Q: What does PBEsol on HSE06 geometries give for the (N_O + Si_Ge) complex in rutile germanium dioxide in P4_2/mnm, no. 136 (charge 0, spin 1/2, about C2v symmetry, nucleus: Ge with 6 O at 1.88 to 1.93 Å, 4.41 Å from the atom with the most spin) (remark: the isotropic part lacks core polarization)?
A: The isotropic ⁷³Ge hyperfine coupling a is 1.53 MHz and the axial ⁷³Ge hyperfine coupling b (A∥ = a + 2b) is 0.03 MHz.

Task: estimate the r²SCAN on HSE06 geometries result for Ag on Ge's site in diamond-cubic Ge in Fd-3m (at the measured lattice, charge -2, spin 1/2, about Cs symmetry, nucleus: Ge with 4 Ge at 2.45 to 2.46 Å, 4.01 Å from the atom with the most spin, mean of 2 alike) (remark: probably depends on the cell's size; sensitive to the k-mesh; the isotropic part lacks core polarization).
Answer: isotropic ⁷³Ge hyperfine coupling a -10.9 MHz and axial ⁷³Ge hyperfine coupling b (A∥ = a + 2b) -2.00 MHz

Q: What does HSE06 give for Ag_Si in zinc-blende SiGe (an ordered alloy, charge 0, spin 1/2, about Cs symmetry, nucleus: Ge with 3 Si at 2.35 to 2.40 Å and 1 Ag at 2.51 Å, 4.02 Å from the atom with the most spin) (remark: not the lowest state that a search found; not HSE06's ground state; may be spin-contaminated; sensitive to the k-mesh; rough, as it's sensitive to the k-mesh; the isotropic part lacks core polarization)?
A: The isotropic ⁷³Ge hyperfine coupling a is 50.5 MHz and the axial ⁷³Ge hyperfine coupling b (A∥ = a + 2b) is 13.9 MHz.

Task: estimate the HSE06 result for the (Ge_La + Si_La) complex in A-type lanthanum oxide (charge +1, spin 1/2, about C1 symmetry, nucleus: Ge with 3 O at 1.80 to 1.87 Å, part of the defect and with the most spin) (remark: this charge is never the stable one; the isotropic part lacks core polarization).
Answer: isotropic ⁷³Ge hyperfine coupling a -612 MHz and axial ⁷³Ge hyperfine coupling b (A∥ = a + 2b) -19.5 MHz

Task: estimate the r²SCAN on HSE06 geometries result for the (Ge_Y + H_i) complex in cubic yttrium oxide in Ia-3, no. 206 (charge +1, spin 1/2, on the Y site with 6 O at a mean 2.28 Å, about C1 symmetry, nucleus: Ge with 3 O at 1.81 to 1.85 Å, part of the defect and with the most spin) (remark: this charge is never the stable one; the isotropic part lacks core polarization).
Answer: isotropic ⁷³Ge hyperfine coupling a -586 MHz and axial ⁷³Ge hyperfine coupling b (A∥ = a + 2b) -17.4 MHz

Q: What does r²SCAN on HSE06 geometries give for the (Ge_Si + Zr_Si) complex in quartz (silica) in P3_221, no. 154 (charge -1, spin 1/2, about C1 symmetry, nucleus: Ge with 4 O at 1.80 to 1.95 Å, part of the defect and with the most spin) (remark: a lower, rearranged state exists; the isotropic part lacks core polarization)?
A: The isotropic ⁷³Ge hyperfine coupling a is -771 MHz and the axial ⁷³Ge hyperfine coupling b (A∥ = a + 2b) is -16.4 MHz.

Task: estimate the HSE06 result for B on C's site next to Ge on Si's site in 4H-SiC in P63mc (4H polytype, charge +1, spin 1, on the hexagonal site of Si and the quasi-cubic site of C, about C1 symmetry, nucleus: Ge with 3 C at 1.94 to 1.96 Å and 1 B at 2.04 Å, part of the defect, 2.04 Å from the atom with the most spin) (remark: the ground state is unsure; the isotropic part lacks core polarization).
Answer: isotropic ⁷³Ge hyperfine coupling a 6.31 MHz and axial ⁷³Ge hyperfine coupling b (A∥ = a + 2b) -4.64 MHz